Simulation summary

With r²SCAN, we obtain for Ba2CeO4 (P-62m) a shear modulus of 41 GPa and an E of 106 GPa.
With r²SCAN, we obtain for AlLiSi (F-43m) a shear modulus of 61 GPa and an E of 141 GPa.
With r²SCAN, we obtain for VRhIn2Zn2O9 (Cmcm) a shear modulus of 73 GPa and an E of 192 GPa.
Calculations on ZrW2O8 (C2/m) with r²SCAN yield a shear modulus of 24 GPa and an E of 51 GPa.
With r²SCAN, we obtain for Bi2CaO4 (C2/m) a shear modulus of 16 GPa and an E of 40 GPa.
With r²SCAN, we obtain for TiNb2B (Cmcm) a shear modulus of 56 GPa and an E of 153 GPa.
With r²SCAN+D4, we obtain for NbSe2 (R-3m) a shear modulus of 20 GPa and an E of 51 GPa.
With r²SCAN, we obtain for rock salt ScAs (Fm-3m) a shear modulus of 61 GPa and an E of 150 GPa.
With r²SCAN, we obtain for In6Ga (P4/mmm) a shear modulus of 4 GPa and an E of 11 GPa.
With r²SCAN, we obtain for YFe2B2 (I4/mmm) a shear modulus of 87 GPa and an E of 217 GPa.
Calculations on V2Mo3 (R-3m) with r²SCAN yield a shear modulus of 91 GPa and an E of 243 GPa.
Calculations on AlFeN2 (P-4m2) with r²SCAN yield a shear modulus of 91 GPa and an E of 236 GPa.
Calculations on Be3Ni2Si (P3m1) with r²SCAN yield a shear modulus of 71 GPa and an E of 189 GPa.
Calculations on Rb5NiO4 (Pbca) with r²SCAN+U yield a shear modulus of 10 GPa and an E of 26 GPa.
Calculations on GaBO3 (Cmcm) with r²SCAN yield a shear modulus of 86 GPa and an E of 224 GPa.
Calculations on CrBeP2O7 (P2_1) with r²SCAN+U yield a shear modulus of 38 GPa and an E of 95 GPa.
Calculations on NiBa4P2 (I-42d) with r²SCAN yield a shear modulus of 16 GPa and an E of 41 GPa.
Calculations on AlGaN2 (Pmn2_1) with r²SCAN+rVV10 yield a shear modulus of 122 GPa and an E of 306 GPa.
With r²SCAN+D4, we obtain for Cu2LuLi2Te4 (P-3m1) a shear modulus of 17 GPa and an E of 45 GPa.
Calculations on SiTeS (P21/c) with r²SCAN+rVV10 yield a shear modulus of 7 GPa and an E of 18 GPa.
With r²SCAN, we obtain for AlRu4Fe4Si7 (P-43m) a shear modulus of 103 GPa and an E of 272 GPa.
With r²SCAN+rVV10, we obtain for Zn2AsBr (I-42d) a shear modulus of 17 GPa and an E of 45 GPa.
With r²SCAN+rVV10, we obtain for Cu3GeS4 (Pmn2_1) a shear modulus of 33 GPa and an E of 89 GPa.
With r²SCAN, we obtain for Ni3BeZn2 (P4/mmm) a shear modulus of 83 GPa and an E of 216 GPa.
With r²SCAN, we obtain for PdNi2AgO4 (C2/m) a shear modulus of 54 GPa and an E of 148 GPa.
With r²SCAN+rVV10, we obtain for SbAsO3 (P2_1/c) a shear modulus of 10 GPa and an E of 25 GPa.
With r²SCAN+U, we obtain for Ta4Cu2O11 (C2) a shear modulus of 42 GPa and an E of 117 GPa.
Calculations on Cu7S3Cl4 (P3m1) with r²SCAN yield a shear modulus of 12 GPa and an E of 34 GPa.
Calculations on Os2FeSrBa4O12 (P4) with r²SCAN+U yield a shear modulus of 59 GPa and an E of 150 GPa.
With r²SCAN, we obtain for Pd6K7Se12I (R3m) a shear modulus of 12 GPa and an E of 31 GPa.
Calculations on ScOF (Pmn2_1) with r²SCAN yield a shear modulus of 77 GPa and an E of 199 GPa.
With r²SCAN, we obtain for V4CN3 (P-6m2) a shear modulus of 239 GPa and an E of 580 GPa.